According to GGA-PBEsol, Sn3Ge3Se3STe2 (Cm, No. 8) has an energy of formation of -0.28 eV/atom.

At the r2SCAN meta-GGA level, La4AgAl (P4/mmm, No. 123) shows an energy of formation of -0.19 eV/atom.

According to r2SCAN+SOC, YHfPt4Ga2 (P-6m2, No. 187) (remark: doubtful: it includes the strain energy of another functional's geometry) has an energy of formation of -1.08 eV/atom.

At the r2SCAN meta-GGA level, ordered Ba0.5Sr0.5BF5 (Imm2, No. 44) shows an energy of formation of -3.60 eV/atom.

According to SevenNet-l3i5 (machine-learned potential), ordered Mo0.5W0.5Fe3Si2 (I4/mmm, No. 139) has an energy of formation of -0.28 eV/atom.

According to SevenNet-0 (machine-learned potential), Ni2AuSn2Sb2 (R-3m, No. 166) has an energy of formation of -0.23 eV/atom.

According to SevenNet-l3i5 (machine-learned potential), CuZnO2 (P3m1, No. 156) has an energy of formation of -0.87 eV/atom.

According to r2SCAN+rVV10, TiCoGe (Pnma, No. 62) has an energy of formation of -0.59 eV/atom.

According to SevenNet-0 (machine-learned potential), Au2In6Sn (P-3m1, No. 164) has an energy of formation of -0.16 eV/atom.

At the PET-OMAD-S (machine-learned potential) level, SrPt3Si2 (P6/mmm) shows an energy of formation of -0.90 eV/atom.

In the lab, LiNbO3 (R3c) shows a formation enthalpy of -1338 kJ/mol. According to GGA-PBEsol, ferroelectric LiNbO3 has an energy of formation of -2.68 eV/atom.

At the MACE-MPA-0 (machine-learned potential) level, Zr2CoPt (Pmc21, No. 26) shows an energy of formation of -0.68 eV/atom.

According to MACE-MPA-0+D3(BJ) (machine-learned potential), Al4TiGeO10 (Amm2) has an energy of formation of -2.97 eV/atom.

According to GGA-PBEsol, La5TlSeS3 (Cm) has an energy of formation of -1.78 eV/atom.

According to r2SCAN meta-GGA, LaCu2P2 (P4/nmm) has an energy of formation of -0.81 eV/atom.

At the GGA-PBEsol level, MgGaVS3Se (Cm, No. 8) shows an energy of formation of -0.76 eV/atom.

According to GGA-PBEsol, LuCoO3 perovskite (Pnma, No. 62) has an energy of formation of -2.39 eV/atom.

According to DFT-LDA, ordered Zr0.75Ti0.25Te2 (R-3m, No. 166) (remark: doubtful: it includes the strain energy of another functional's geometry) has an energy of formation of -0.82 eV/atom.

According to r2SCAN meta-GGA, Ce2SO3 (Pn-3m, No. 224) has an energy of formation of -2.90 eV/atom.

At the r2SCAN+SOC level, Mg3ZnLa4Sn4 (C2/m) shows an energy of formation of -0.67 eV/atom.

At the HSE06 hybrid DFT level, BaAg2Bi2 (P21/m, No. 11) (remark: doubtful: it includes the strain energy of another functional's geometry) shows an energy of formation of -0.48 eV/atom.

At the GGA-PBEsol level, La3Ag3Ga6AlIn2 (F222, No. 22) shows an energy of formation of -0.53 eV/atom.

At the r2SCAN+D3(BJ) level, TiSn2S2SeTe3 (P1, No. 1) shows an energy of formation of -0.54 eV/atom.

According to MS-B86bl, BaIn6Al2 (P4/mmm, No. 123) has an energy of formation of -0.10 eV/atom.